{"formula": "O diffusion in fcc Rh along the Σ3 (111) symmetric tilt grain boundary with tilt axis [1-10]", "xc": "RPBE", "remark": "the same calculation in r2SCAN missed its lab check", "activation energy including any defect formation (along [1-10]) [eV]": 1.24, "activation energy including any defect formation (along [11-2]) [eV]": 1.24, "activation energy in the easiest direction minus the bulk's [eV]": -0.09, "activation energy in the easiest direction minus the bulk's, plus the segregation energy [eV]": -0.12}
{"formula": "intergranular diffusion of Pt along the Σ5 (310)[001] symmetrical tilt boundary in fcc Cu", "xc": "GGA-PBEsol", "remark": "the same calculation in r2SCAN missed its lab check", "activation energy including any defect formation (along [001]) [eV]": 1.41, "activation energy including any defect formation (along [1-30]) [eV]": 1.55, "activation energy in the easiest direction minus the bulk's [eV]": -1.01, "activation energy in the easiest direction minus the bulk's, plus the segregation energy [eV]": -1.39}
{"formula": "silicon volume diffusion in crystalline fcc aluminum", "xc": "r²SCAN", "remark": "this method missed its lab check", "activation energy including any defect formation [eV]": 1.35}
{"formula": "Mo self-diffusion along the Σ11 (332)[1-10] symmetric tilt grain boundary in bcc Mo", "xc": "r²SCAN", "remark": "this method missed its lab check", "activation energy including any defect formation (along [1-10]) [eV]": 3.03, "activation energy including any defect formation (along [11-3]) [eV]": 2.75, "activation energy in the easiest direction minus the bulk's [eV]": -1.67}
{"formula": "Cu grain-boundary diffusion in the (10-13)[1-210] symmetric tilt GB of HCP Ru", "xc": "GGA-PBEsol", "remark": "the same calculation in r2SCAN missed its lab check", "activation energy including any defect formation (along [1-210]) [eV]": 3.31, "activation energy including any defect formation (along [30-3-2]) [eV]": 5.21, "activation energy in the easiest direction minus the bulk's [eV]": -1.71, "activation energy in the easiest direction minus the bulk's, plus the segregation energy [eV]": -2.33}
{"formula": "Ni diffusion in bulk fcc Ag", "xc": "RPBE", "remark": "the same calculation in r2SCAN missed its lab check", "activation energy including any defect formation [eV]": 1.46}